HSE run on F6KRh (R-3), (11-20) surface plane, film 7.5 angstroms in thickness finished: magnetic moment per atom = 0.25 μ_B/atom
GGA-PBEsol run on IrMnTi4, (110)-cut slab, ~8 Å thick finished: magnetic moment per atom = 0.00 μ_B/atom
HSE run on Fe6Ni2Pt (C2/m) finished: magnetic moment per atom = 2.19 μ_B/atom
r²SCAN run on Co5Cu2 (Immm), (1 0 0) surface plane, film 3.7 angstroms in thickness finished: magnetic moment per atom = 1.42 μ_B/atom
r²SCAN run on NiGaO3 (R-3), (001) surface, 8.8 Å film finished: magnetic moment per atom = 0.20 μ_B/atom
GGA-PBEsol run on Na4NiPdCr2F14 (C2/m) (remark: doubtful: a missing or small moment may come from starting with too little spin, or none) finished: magnetic moment per atom = 0.27 μ_B/atom
HISS run on MnFeAs (P-62m) finished: magnetic moment per atom = 1.97 μ_B/atom
GGA-PBEsol run on NdCo2P2 (I4/mmm), (101) surface, 3.5 Å film (remark: doubtful: the cells may be in different spin or electronic states, so their differences needn't come from the stated change) finished: magnetic moment per atom = 0.43 μ_B/atom
SCAN+rVV10 run on MnNi6Sc4Ti (P-3m1) finished: magnetic moment per atom = 0.31 μ_B/atom
GGA-PBEsol run on Cd4FeOTe3Se (P1) finished: magnetic moment per atom = 0.40 μ_B/atom
GGA-PBEsol run on CoCu2Ni3 (P3m1), (11-20) surface plane, film 4.9 angstroms in thickness finished: magnetic moment per atom = 0.62 μ_B/atom
HSE run on AlC2Cr4Ge (P-6m2), (11-20) surface plane, film 4.3 angstroms in thickness finished: magnetic moment per atom = 1.40 μ_B/atom
optPBE-vdW run on Mg2MnSe3 (Imm2) (remark: not the ground state) finished: magnetic moment per atom = 0.83 μ_B/atom
DFT-LDA run on Co4FeNi8 (C2/m), (1 0 0) surface plane, film 11.6 angstroms in thickness finished: magnetic moment per atom = 1.12 μ_B/atom
r²SCAN run on F2NiPd (R-3m), (11-20) surface plane, film 8.6 angstroms in thickness finished: magnetic moment per atom = 0.50 μ_B/atom
GGA-PBEsol run on FeGaHfIr (F-43m), (1 1 0) surface plane, film 6.5 angstroms in thickness finished: magnetic moment per atom = 0.35 μ_B/atom